GLLB-SC gives B₄N₃P [R3̄m] (sheared by +4.5% between the [11̄00] and [112̄0] axes) a calculated lowest direct bandgap of 4.556 eV. PBE0@PBE predicts that HfZr₂O₆ [C2] (uniaxially strained by +1.2% along [100]) (remark: doubtful: the pseudopotential, basis or grid may have caused an error) has a calculated lowest direct bandgap of 6.958 eV. HSE06@PBE predicts that Ga₂AsP [Cm] (uniaxially strained by -1% along [001]) has a calculated lowest direct bandgap of 1.662 eV. Experimentally, GaP0.5As0.5 (alloy, F-43m) has a smallest direct gap of 2.04 eV (polycrystal, 1e+17 carriers per cm³, 300 K, electroreflectance). PBEsol0 gives CdHgI4 [C2/m] a calculated lowest direct bandgap of 2.533 eV.